| Compound | Method | Remark | Result |
|---|---|---|---|
| amorphous Ge5Se68Te27 | r²SCAN+rVV10 | a learned potential made the glass | volumetric mass density 4.709 g/cm^3; Young modulus 14.1 GPa; mean number of nearest neighbours 2.19; average bond length d_avg 2.498 angstrom; formation energy per atom 0.0583 eV per atom |
| a-La24Ga16O60 | r²SCAN+rVV10 | a learned potential made the glass | volumetric mass density 5.889 g/cm^3; Young modulus 82.8 GPa; cation coordination number (mean) 5.74; average bond length d_avg 2.305 angstrom; formation energy per atom -3.05 eV per atom |
| a-Ta18.7Hf11.5O69.8 | r²SCAN with HSE06's shift | a learned potential made the glass | computed Tauc bandgap E_g 4.73 eV; refractive index (633 nm) 2.083 |
| a-GeTeSe (atomic ratio Ge:Te:Se = 28:33:39) | r²SCAN+rVV10 | a learned potential made the glass | volumetric mass density 4.730 g/cm^3; Young modulus 17.7 GPa; mean number of nearest neighbours 2.59; average bond length d_avg 2.506 angstrom; formation energy per atom -0.0865 eV per atom |
| Al2O3–Ta2O5–HfO2 glass (58.4 mol% Al2O3, 18.6 mol% Ta2O5, 23 mol% HfO2) | r²SCAN with HSE06's shift | a learned potential made the glass | computed Tauc bandgap E_g 4.94 eV; refractive index (633 nm) 1.871 |
| amorphous Si72Mg23B5 oxynitride with 64% N | r2SCAN | a learned potential made the glass | static dielectric constant ε_0 8.30 |
| amorphous Si36Sn12Se52 | r²SCAN with HSE06's shift | a learned potential made the glass; this method failed a lab check: Tauc gap, between like materials | computed Tauc bandgap E_g 1.50 eV |
| a-GeSe (atomic ratio Ge:Se = 14:86) | r²SCAN with HSE06's shift | a learned potential made the glass; this method failed a lab check: Tauc gap, between like materials | computed Tauc bandgap E_g 1.61 eV |
| amorphous Ga22Ge15Se63 | r²SCAN+rVV10 | a learned potential made the glass | volumetric mass density 4.524 g/cm^3; Young modulus 27.3 GPa; mean number of nearest neighbours 2.95; average bond length d_avg 2.411 angstrom; formation energy per atom -0.406 eV per atom |
| SiO2–SrO–CaO glass (59 mol% SiO2, 33 mol% SrO, 8 mol% CaO) | r²SCAN with HSE06's shift | a learned potential made the glass | computed Tauc bandgap E_g 6.15 eV; refractive index (633 nm) 1.613 |
| a-Sn20.9Mg7.9Ga6In2.6O62.6 | r²SCAN+rVV10 | a learned potential made the glass | volumetric mass density 5.983 g/cm^3; Young modulus 135 GPa; cation coordination number (mean) 5.56; average bond length d_avg 2.048 angstrom; formation energy per atom -2.00 eV per atom |
| a-Zr–Hf–O–N (31.5 at.% Zr, 2.7 at.% Hf, 60.5 at.% O and 5.3 at.% N) | r²SCAN with HSE06's shift | a learned potential made the glass | computed Tauc bandgap E_g 4.05 eV; refractive index (633 nm) 2.283 |
| amorphous Al44Hf34Zr12Si10 oxide | r2SCAN | a learned potential made the glass | static dielectric constant ε_0 13.7 |
| a-Si22.3B8.4Al2.4P1.7O65.2 | r²SCAN+rVV10 | a learned potential made the glass | volumetric mass density 2.161 g/cm^3; Young modulus 50.7 GPa; cation coordination number (mean) 3.76; average bond length d_avg 1.574 angstrom; formation energy per atom -2.84 eV per atom |
| a-GeAsTe (atomic ratio Ge:As:Te = 46:11:43) | r²SCAN with HSE06's shift | a learned potential made the glass; this method failed a lab check: Tauc gap, between like materials | computed Tauc bandgap E_g 0.281 eV |
| amorphous Hf62Sr38 oxide | r²SCAN with HSE06's shift | a learned potential made the glass | computed Tauc bandgap E_g 5.45 eV; refractive index (633 nm) 1.952 |
| a-Ga13.1Sn13.1In11.2O62.6 | r²SCAN+rVV10 | a learned potential made the glass | volumetric mass density 6.301 g/cm^3; Young modulus 129 GPa; cation coordination number (mean) 5.39; average bond length d_avg 2.043 angstrom; formation energy per atom -1.84 eV per atom |
| amorphous Y76Zr17Si7 oxide | r2SCAN | a learned potential made the glass | static dielectric constant ε_0 18.4 |
| a-SiAsSe (atomic ratio Si:As:Se = 19:15:66) | r²SCAN with HSE06's shift | a learned potential made the glass | refractive index (1550 nm) 2.353 |
| a-GeAsTeSe (atomic ratio Ge:As:Te:Se = 32:14:30:24) | r²SCAN with HSE06's shift | a learned potential made the glass | refractive index (1550 nm) 3.665 |
| FeCoZrSi amorphous alloy (atomic ratio Fe:Co:Zr:Si = 66:16:12:6) | r2SCAN | a learned potential made the glass | volumetric mass density 7.483 g/cm^3; mean number of nearest neighbours 12.5; average bond length d_avg 2.652 angstrom; formation energy per atom -0.00696 eV per atom |
| amorphous Si42Mg38Ta20 oxynitride with 24% N | a learned potential | - | volumetric mass density 4.137 g/cm^3; number density 77.90 atoms/nm³; mean coordination number (CN) of cations 4.571 |
| a-Hf14Al7.5La7.2Ti7.2O64.2 | r²SCAN+rVV10 | a learned potential made the glass | volumetric mass density 6.619 g/cm^3; Young modulus 135 GPa; cation coordination number (mean) 6.07; average bond length d_avg 2.134 angstrom; formation energy per atom -3.58 eV per atom |
| a-Si19.5B12.6La4O63.9 | r²SCAN+rVV10 | a learned potential made the glass | volumetric mass density 2.618 g/cm^3; Young modulus 46.2 GPa; cation coordination number (mean) 3.93; average bond length d_avg 1.715 angstrom; formation energy per atom -2.91 eV per atom |